DFT results

| Crystal | System | Theory | Remark | Energy of the transition state relative to the neutral dangling bond alone, H2 in the gas and a hole at the valence edge of 4H-SiC [eV] | Energy of the final state relative to the neutral dangling bond alone, H2 in the gas and a hole at the valence edge of 4H-SiC [eV] |
|---|---|---|---|---|---|
| a Si dangling bond (backed by three C) near the interface of SiO2 on the polar faces of 4H-SiC (model 3) | 0.6 Å into the 4H-SiC from interface 1, the Si face, (0001), of 4H-SiC against SiO2, total charge +1, reaction: Si-H + H on an anion → bare Si + H2 | HISS | one path at one site in one model; the same calculation in HSE06 missed its lab check | -1.45 | -1.97 |